Computed values

## VMoPt4Si6 (Pm), neutral Si vacancy (site 4 of 6), 24-atom cell, from the pure elements
GGA-PBEsol results
energy of formation: 3.06 eV

## Mg₃La₃Ir₂Au (P6̄2m, No. 189)
PET-OMAD-S (machine-learned potential) results
lowest optical-branch frequency at the BZ center (negative for an imaginary mode): 63.19 cm⁻¹

## Ag₂IrBr₆ (R3̄, No. 148)
rVV10 results
DOS within ~0.4 eV of E_F: 0.797 states/eV per atom

## cubic hafnium pyrovanadate (Pa3̄, No. 205), C_O defect (next to 2 V), 1 out of 28
PBEsol+SOC results
remark: doubtful: differences from other cells or methods may come from unequal k-meshes, smearings or other settings
largest single-site spin moment (m_max): 0.689 Bohr magnetons

## TiMo₃C₂N₂ (P3m1, No. 156), Si_C defect (next to 3 Mo and 3 Ti), 1 out of 8
r²SCAN results
a-axis length: 2.919 Å
lattice parameter c: 11.42 Å
doped-site bond distance d_avg, averaged over the 6 nearest neighbours: 2.367 Å
ΔV_atom/V_atom: 3.388 %

## Pd₇Cu₅ (100) (C2/m, No. 12), t_film = 7.2 Å
HSE12s results
calculated VBM–CBM gap: 0.00 eV

## CoSeBr (C2/m)
rVV10 results
orientationally averaged effective hole mass (harmonic average): 1.558 m₀
arithmetic mean of the Voigt and Reuss shear moduli: 19.46 GPa
E_Hill: 49.95 GPa
ν_H: 0.283

## MgRuCoSi (110) (F4̄3m, No. 216), t_film = 8.2 Å
vdW-DF-cx results
vacuum work function: 4.01 eV

## Pd₄NiAl₅ (P4/mmm, No. 123)
r²SCAN+rVV10 results
ΔH_f: -0.84 eV atom⁻¹

## La₂BiTe (R3̄m, No. 166)
GGA-PBEsol results
DOS within ~0.2 eV of E_F: 0.491 states/eV per atom
avg. Fermi velocity v_F: 5.358 10⁵ m/s
arithmetic mean of the Voigt and Reuss shear moduli: 28.84 GPa
E_Hill: 74.04 GPa
elastic stiffness constant C11: 95.38 GPa
elastic stiffness constant C12: 29.79 GPa

## Cd₂SnSe₃S (P1, No. 1)
HSE results
CBM effective mass: 0.17 m₀

## ScTiIr (101̄0) (P6̄2m, No. 189), t_film = 9.4 Å
HSE results
DOS within ~0.2 eV of E_F: 0.614 states/eV per atom

## MoGeO4 (I41md), neutral Ge-on-Mo antisite, 24-atom cell
GGA-PBEsol results
DOS within ~0.4 eV of E_F: 0.323 states/eV per atom
spin polarisation near the Fermi level: 5.00 %
net magnetic moment of the simulation cell (spin only): 3.346 Bohr magnetons
largest single-site spin moment (m_max): 0.970 Bohr magnetons

## Ca2AgIn (Fm-3m), (110) surface, 5.3 Å film
HISS results
remark: doubtful: it includes the strain energy of another functional's geometry
surface formation energy: 0.58 J m⁻²

## Co4B3 (C2/c), neutral Co-on-B antisite (9-fold site), 42-atom cell
r²SCAN results
DOS within ~0.4 eV of E_F: 0.651 states/eV per atom
spin polarisation near the Fermi level: -44.92 %
net magnetic moment of the simulation cell (spin only): 24.35 Bohr magnetons
largest single-site spin moment (m_max): 1.494 Bohr magnetons

## V₄CoOs₃ (Im3̄m, No. 229)
GGA-PBEsol results
bulk elastic modulus: 292 GPa